First-principles data

hexafluoroacetylacetone (enol) adsorbed on bare Ge(100), with buckled dimers (p(2×2)), non-dissociative adsorption, θ = 0.78 nm⁻²; r2SCAN+rVV10; Bader charge on the adsorbate (net, positive for electron loss) -1.08 e; vacuum level shift upon adsorption 0.38 eV
polar orthorhombic (Pca21) Hf0.5Zr0.5O2 with Mg on 6.25% of the cation sites and compensating vacancies on 3.12% of the O sites, (111) film at 0% biaxial strain, one quasi-random Hf15Zr15Mg2O62 cell; HSE06 on r2SCAN+rVV10 geometries (remark: not checked against measurements); calculated band gap (counting any defect levels) 5.37 eV
isolated V⁰–Te⁰ atom pair, lowest electronic state found, unrestricted calculation; scalar-relativistic LDA (remark: unlike r2SCAN's); number of spin-up minus spin-down electrons with the atoms 1.1 Å apart 1; number of spin-up minus spin-down electrons with the atoms 1.3 Å apart 3; number of spin-up minus spin-down electrons with the atoms 1.4 Å apart 3
subsurface interstitial C under the Si-terminated C54-TiSi2(111) surface, axes a < b < c, 1.5 C atoms/nm², most stable site 2.15 to 4.3 Å deep; BEEF-vdW on rescaled rev-vdW-DF2 geometries (remark: the same calculation in rev-vdW-DF2 missed its lab check on pure metals; the clean surface is partly reconstructed; reference state: a host atom moved far off its site); energy with respect to surface-adsorbed C 1.43 eV
trifluoroacetylacetone (enol) adsorbed on amorphous HfO2 with 6.7 OH per nm², coverage 0.84 per nm², intact; r2SCAN+rVV10 (remark: one small patch, and a learned potential made the glass; at best metastable, as a reacted form is lower in r2SCAN+rVV10); minimum O-Hf distance between adsorbate O and surface Hf 2.25 Å; shortest H-bond length, O-H···O, measured from the adsorbate's H to the acceptor O 1.63 Å; largest Δr(C–C) upon adsorption 0.012 Å
amorphous InGaZnO₄ (a-InGaZnO₄), In atom (bonded to 6 O; 3.55 Å from the defect) at an O vacancy holding one H (charge +1; as H on metal; the missing O was bonded to 2 In, 1 Ga and 1 Zn; nearest metals In at 2.0 Å, Zn at 2.1 Å, Ga at 2.2 Å, In at 2.8 Å and Zn at 3.2 Å); HSE06 on r2SCAN geometries (remark: such values missed their lab check, which had only other elements; a learned potential made the glass); ¹¹⁵In quadrupolar coupling constant C_Q -246 MHz
aqueous cleavage of the Si-As bond of Si(OH)3-AsH2 (a cluster model of arsenic-doped silicon) by F⁻, 3 added explicit waters, c(etchant) = 1 mol/L, along the associative path; ωB97M-V/SMD//B3LYP-D4 (remark: this method missed its lab check); electronic energy of the post-reactive complex measured from the reactants at infinite separation -115.0 kJ mol⁻¹
polar o-ZrO₂ with 6.25% of the cations replaced by Ce, (001) film, 0% biaxial strain, one Zr₃₀Ce₂O₆₄ SQS; r2SCAN+rVV10; volume per cation 34.38 Å³; avg. polar displacement of anions vs. ideal fluorite lattice sites 0.279 Å; mean biaxial stress (tension positive) 0.0 GPa
a-InZnO (In:Zn = 1:3), O atom (bonded to 2 In and 2 Zn; 3.18 Å from the defect) at an O vacancy (charge 0; the missing O was bonded to 2 In and 1 Zn; nearest metals Zn at 1.6 Å, In at 1.9 Å, In at 2.3 Å, Zn at 2.7 Å and Zn at 3.1 Å); HSE06 on r2SCAN geometries (remark: such values missed their lab check; a learned potential made the glass; it may ionize in a larger cell; the sign means little, as η is near 1); oxygen-17 quadrupolar coupling C_Q 1.20 MHz
otherwise hydrogen-saturated 2×1 silicon (001) surface, band of the Ge-H stretch of GeH bonded to Ge and Si (one mode per cell) at the reacting site after the step GeH3* → GeH* + H2(g) (at the two atoms of one dimer (Ge-GeH3 and Ge-H)), 2.4 nm² per periodic cell; r2SCAN+rVV10 (remark: not checked against measurements; this method's intensities are noisy on Si and Ge, and weak ones by twofold or more; the product may have lower forms); IR intensity per cell with the field normal to the surface 16 km/mol
Si DB backed by three C atoms near the 4H-SiC(11-20)/SiO₂ interface, 0.8 Å into the 4H-SiC from interface 2, total charge +1, reaction: Si-H + H on an anion → bare Si + H2; HISS (remark: one path at one site in one model; the H2 is bound to the site; the same calculation in HSE06 missed its lab check); ETS − EIS 1.14 eV; barrier height for the reverse reaction 0.19 eV; energy of reaction (final minus initial state) 0.96 eV
gas-phase dissociation BMe(NH2) → B(NH2) + CH3; CCSD(T)//ωB97X-D3(BJ) (remark: not checked against measurements); D_0 2.82 eV
gas-phase reaction NiCp(allyl) → Ni(allyl) + Cp; a collision-limit estimate on CCSD(T)//PBE0-D3(BJ) (remark: not checked against measurements; a large T1 diagnostic); log10 of an upper bound on the high-pressure rate constant in s⁻¹ at 200 °C -28.6; log10 of an upper bound on the high-pressure rate constant in s⁻¹ at 300 °C -20.0; log10 of an upper bound on the high-pressure rate constant in s⁻¹ at 400 °C -14.0
the reaction HF* → F* + H* on Mo(110) precovered with 10.7 O per nm², 1.12 nm² cell; RPBE//rev-vdW-DF2 (remark: not checked against measurements; the layer rearranges into a lower form than its reference; the layer has a lower arrangement that the search missed); reaction energy for separately adsorbed reactants and products -0.98 eV
H-terminated Si₀.₅Ge₀.₅(100)-(2×1) with one H per dimer atom, etch step (*Ge)Si(OH)3 + H2O(g) → *GeH + Si(OH)4(g) (H2O breaking the last Si-Ge back bond; once the site has reacted with 2 H2O), initial coordination shell of the reacting Si: 3 O at 1.63, 1.64 and 1.64 Å plus 1 Ge at 2.39 Å, scissile bond 2.39 Å, supercell area 1.22 nm²; r2SCAN+rVV10 (remark: one random arrangement of the alloy); Δμz per cell (TS − initial surface, z pointing out of the surface) 0.22 e Å; q_Hirshfeld(reacting Ge, TS) -0.04 e; q_Hirshfeld(reacting Si, TS) 0.48 e; q_Hirshfeld(reacting O, TS) -0.13 e; q_Hirshfeld(reacting H, TS) 0.13 e
gaseous WMe, name: methyltungsten; ωB97X-D3(BJ); W–C distance 2.123 Å
clean Ru(0001) surface, reaction [C2H3O2]* + Hf(NMe2)4 → NMe2* + [C2H3O2]Hf(NMe2)3* (Hf(NMe2)4 = tetrakis(dimethylamido)hafnium) at a full inhibitor layer of acetic acid (bound by AcOH → C2H3O2* + ½ H2; 7.6 per nm²), 10 Pa gas pressure, 1.57 nm² cell; transition-state theory on optB88-vdW//r2SCAN+rVV10 (remark: not checked against measurements; from a constrained structure, not a true saddle; its electronic state is in doubt; the final products' energy is unknown; with estimated vibrations); log10 of the net rate per site in s⁻¹ at 150 °C, ignoring competing reactions -59.3; log10 of the net rate per site in s⁻¹ at 250 °C, ignoring competing reactions -49.2; log10 of the net rate per site in s⁻¹ at 350 °C, ignoring competing reactions -42.4
Al₂O₃/GaN(0001) stack, Al atom (bonded to 4 O at 1.69 to 1.84 Å; 2.3 Å from the defect's centre; 1.8 Å into the amorphous Al2O3 from the interface at the Ga face (0001) of GaN) at an O vacancy (charge +2; 0.8 Å into the amorphous Al2O3 from the interface at the Ga face (0001) of GaN) in a stack; HSE06 ΔSCF (remark: atoms' shifts narrowly missed their lab check; one small model of the interface; the glass has partly ordered; includes a wider rearrangement of the stack; the frozen core made Al's shifts 12% off in test molecules); Al 2p chemical shift relative to the same atom in the absence of the defect 0.88 eV
pristine wurtzite ZnO(10-10), reaction WF6 → WF5* + F* (dissociative adsorption), in-plane supercell area 1.34 nm²; r2SCAN+rVV10; qB(reacting Zn, TS) 1.29 e; qB(reacting O, TS) -1.11 e; qB(reacting W, TS) 3.39 e; qB(reacting F, TS) -0.76 e
dissociative attachment process e + TaO₂H → O⁻ + Ta(O)H in the gas phase; B2GP-PLYP-D3(BJ)//ωB97X-D3(BJ) (remark: not checked against measurements; a ground state's spin is unsure); thermodynamic threshold energy at 0 K 6.02 eV
breaking of the Ge-O bond in a cluster model of SiGe oxide, Ge(OH)₃-OSiH₃, on reaction with NH₃ in the aqueous phase, 3 added explicit waters, c(etchant) = 1 mol/L, along the associative path; LC-ωPBE-D3(BJ)/SMD//B3LYP-D4 (remark: this method missed its lab check; in ωB97M-V/SMD it lies below a neighboring minimum, so is no barrier from that side); G(TS4) − G(separated reactants) for Ge-O cleavage at 25 °C 52.2 kJ mol⁻¹
β-Si3N4 (P63/m), P on Si's site, net spin 1 μB at charge -2 and 0 μB at charge -3; DD-r2SCAN (remark: it has rearranged away from the named sites; one charge is never the lowest (negative U); such values missed their lab check); lattice relaxation energy in charge state -2, starting from the relaxed structure of charge state -3 1.39 eV; Huang–Rhys factor S for relaxation in charge state -2 from the geometry of charge state -3 28; effective phonon energy ħΩ in charge state -2, along the -2/-3 configuration coordinate 46 meV; lattice relaxation energy in charge state -3, starting from the relaxed structure of charge state -2 1.34 eV; Huang–Rhys factor S for relaxation in charge state -3 from the geometry of charge state -2 23; effective phonon energy ħΩ in charge state -3, along the -2/-3 configuration coordinate 54 meV
Y-doped, O-deficient Pca2_1 ZrO₂ with Y on 6.25% of cation sites and O vacancies on 1.56% (charge-compensating) plus 3.12% (uncompensated) of the O sites, zero pressure, single Zr₃₀Y₂O₆₁ SQS realization, uniform (no nucleation or domain walls) switching via Pbcm with through-plane O displacement past the cations; LDA (remark: not checked against measurements); barrier height for polarization switching 116.1 meV per formula unit; end-point energy difference of the switching path (final minus initial) at fixed dopant arrangement 19.0 meV per formula unit; Ps along c (ΔP/2) 66.9 μC cm⁻²
polar o-Hf₀.₅Zr₀.₅O₂ with 12.5% of the cations replaced by Ce, (001) film, 0% biaxial strain, Hf₁₄Zr₁₄Ce₄O₆₄ SQS cell, single domain, axis 1 = long axis, axis 3 ∥ P (fluorite reference); PBEsol (remark: not checked against measurements); piezoelectric coefficient e33 -1.51 C/m²; piezoelectric coefficient e31 -1.33 C/m²; piezoelectric coefficient e32 -1.44 C/m²; piezoelectric coefficient e15 -0.15 C/m²; piezoelectric coefficient e24 0.72 C/m²
SnCu₃ (P6₃/mmc, No. 194), Fuchs–Sondheimer p = 0, no grain-boundary scattering, averaged over orientations; r2SCAN + a Boltzmann size-effect model (remark: not checked against measurements; its bulk resistivity comes from a calculation that missed its lab check); thin-film resistivity at 295 K and 5 nm thickness 16.3 μΩ-cm; thin-film resistivity at 295 K and 10 nm thickness 11.9 μΩ-cm; thin-film resistivity at 295 K and 20 nm thickness 9.51 μΩ-cm; thin-film resistivity at 295 K and 50 nm thickness 8.03 μΩ-cm
bare (100) face of TiN, reaction BuNH2 → C4H10N* + H* (by C-H scission, with the H going to the surface's N; BuNH2 = butylamine), in-plane cell area 1.16 nm²; rev-vdW-DF2//r2SCAN+rVV10 (remark: r2SCAN+rVV10 missed its lab check on barriers); activation energy Ea referenced to the adsorbed state 1.36 eV; TS energy relative to separated reactants 0.17 eV
RP Ca₃Sn₂O₇, orthorhombic Cmc2_1, stress-free, axes of the undistorted Ruddlesden-Popper cell, a ≤ b; PBEsol on r2SCAN+rVV10 geometries (remark: this method missed its lab check); aa component of the electronic dielectric tensor 4.13; ε∞ (E ∥ b) 4.13; optical-frequency dielectric constant for E ∥ c 4.04
NH2 on Se's site in free-standing monolayer 2H-MoSe2; r2SCAN+rVV10 (remark: such values missed their lab check); donor level (1+/0) above Ev 0.87 eV; donor level (1+/0) below Ec 0.70 eV; vacuum-referenced (+1/0) charge transition level -4.71 eV; acceptor level (0/1-) above Ev 1.72 eV; acceptor level (0/1-) below Ec -0.15 eV; vacuum-referenced (0/-1) charge transition level -3.86 eV
clean anatase TiO₂(101) surface, N atom (in C6H18HfN3; bonded to 2 C and Hf) of the adsorbed product of the step Hf(NMe2)4 → Hf(NMe2)3* + NMe2*, adsorbed at an areal density of 0.86/nm²; r2SCAN ΔSCF on r2SCAN+rVV10 geometries (remark: not checked against measurements; the product may have lower forms); N 1s binding energy shift relative to N bonded to 2 C and one Hf in gas-phase TDMAH 0.34 eV; initial-state N 1s binding energy shift (vs. N bound to 2 C and Hf in gaseous TDMAH) 1.48 eV; final-state contribution to the N 1s binding energy shift relative to N bonded to 2 C and Hf in gas-phase Hf(NMe2)4 -1.14 eV
amorphous In-Ga-Zn oxide (In:Ga:Zn = 4:2:3), O atom (bonded to 1 Ga and 2 Zn; 3.32 Å from the defect) at an O vacancy (charge +2; the missing O was bonded to 1 Ga and 2 Zn; nearest metals Zn at 2.0 Å, Ga at 2.1 Å, Zn at 2.3 Å, In at 3.5 Å and Ga at 3.6 Å); r2SCAN (remark: not checked against measurements; a learned potential made the glass; without the cell's charged background, about 0.2 eV higher per unit of positive charge; with the core hole its sign may differ); ΔEB(O 1s, initial state) with respect to the pristine-film O average 0.10 eV; O 1s binding energy shift in the initial-state approximation, relative to the same atom without the defect 0.03 eV
antipolar orthorhombic Pbca ZrO₂ with a gadolinium cation fraction of 6.25% and a compensating oxygen-vacancy concentration of 1.56% of O sites, -1% biaxial strain relative to the polar phase's (001) plane, lowest-energy orientation for this phase, one Zr₃₀Gd₂O₆₃ SQS cell; HSE06 on r2SCAN+rVV10 geometries (remark: not checked against measurements; 4f levels left out); calculated band gap (counting any defect levels) 4.91 eV
D019 SnMg₃, r2SCAN-relaxed structure; LAK; (ρ₀λ)_a, constant mean free path 12.2 ×10⁻¹⁶ Ω m²; ρλ along the c axis at constant λ 9.39 ×10⁻¹⁶ Ω m²; ρλ product (constant mean free path, from the direction-averaged conductivity) 11.1 ×10⁻¹⁶ Ω m²